Computed values

A Zn atom (bonded to 4 O; 3.96 Å from the defect) at interstitial H (charge +1; as a hydroxyl; nearest metals Zn at 2.3 Å, In at 2.3 Å, Zn at 2.4 Å, Ga at 2.7 Å and Zn at 3.0 Å) in amorphous In-Ga-Zn-O (In:Ga:Zn = 2:1:3) was studied in HSE06 on r2SCAN geometries (remark: such values missed their lab check; a learned potential made the glass), where its quadrupole coupling C_Q of ⁶⁷Zn equals 15.5 MHz. the 2H polytype of MoSe2 (P63/mmc) with vanadium replacing 12.5% of the molybdenum (2.0×10²¹ dopant atoms per cm³) (bulk layered material, ordered neutral dopants, lattice constants fixed at pristine r2SCAN+rVV10 values, SOC neglected) was studied in r2SCAN on r2SCAN+rVV10 geometries (remark: not checked against measurements), where its mean energy of the majority-spin V d level in the valence band (above the valence band edge) equals -0.770 eV, its bottom of the majority-spin V d level in the valence band (above the valence band edge) equals -1.08 eV, its top of the majority-spin V d level in the valence band (above the valence band edge) equals -0.180 eV, its filling of the majority-spin V d level in the valence band equals 96 % and its share on V of the majority-spin V d level in the valence band equals 30 %.